{"formula": "ordered CuSi0.5Ge0.5AsS", "sg": "R3m", "case": "2/2 superlattice", "xc": "PBEsol", "formation enthalpy [eV/atom]": -0.25}
{"formula": "ordered Li2Si0.5Ge0.5Te3", "sg": "Pmm2", "case": "2/2 superlattice", "xc": "TM", "remark": "doubtful: it includes the strain energy of another functional's geometry", "formation enthalpy [eV/atom]": -0.50}
{"formula": "ordered Pt2AgIn0.5Ga0.5", "sg": "P4/mmm", "case": "1/1 superlattice", "xc": "MACE-MPA-0 (machine-learned potential)", "formation enthalpy [eV/atom]": -0.31}
{"formula": "Co2TiSi2", "sg": "I4/mmm", "xc": "PBEsol", "formation enthalpy [eV/atom]": -0.70}
{"formula": "Zr2PtCo3Si4", "sg": "P-4m2", "xc": "SCAN", "remark": "doubtful: it includes the strain energy of another functional's geometry", "formation enthalpy [eV/atom]": -0.89}
{"formula": "Rb2TiCl5", "sg": "P4/mmm", "xc": "MACE-MPA-0 (machine-learned potential)", "formation enthalpy [eV/atom]": -1.94}
{"formula": "NiCoMo2", "sg": "Pmm2", "xc": "RPA@r²SCAN", "formation enthalpy [eV/atom]": 0.05}
{"formula": "LiYbAg2Sb2", "sg": "P-3m1", "xc": "HSE06", "formation enthalpy [eV/atom]": -0.55}
{"formula": "TiCl2I2", "sg": "Cmmm", "xc": "rev-vdW-DF2", "formation enthalpy [eV/atom]": -1.38}
{"formula": "Pd2Ni2Si", "sg": "Cmmm", "case": "3/3 superlattice", "xc": "PET-OMat-S (machine-learned potential)", "formation enthalpy [eV/atom]": -0.30}
{"formula": "Ag5Sn", "sg": "Cmmm", "xc": "r²SCAN", "formation enthalpy [eV/atom]": 0.03}
{"formula": "SnNi6Sb", "sg": "R-3m", "case": "2/2 superlattice", "xc": "PBEsol", "formation enthalpy [eV/atom]": -0.22}
{"formula": "PbSnPd6", "sg": "Fm-3m", "case": "1/1 superlattice", "xc": "LAK", "remark": "doubtful: it includes the strain energy of another functional's geometry", "formation enthalpy [eV/atom]": -0.30}
{"formula": "Co8Fe2WNb", "sg": "P-4m2", "case": "1/1 superlattice", "xc": "PBEsol", "formation enthalpy [eV/atom]": -0.03}
{"formula": "AuAgCa4O6", "sg": "C2/m", "case": "1/1 superlattice", "xc": "OFR2", "remark": "doubtful: it includes the strain energy of another functional's geometry", "formation enthalpy [eV/atom]": -2.07}
{"formula": "CsCl-type RhIn", "sg": "Pm-3m", "xc": "MACE-MPA-0 (machine-learned potential)", "formation enthalpy [eV/atom]": -0.45}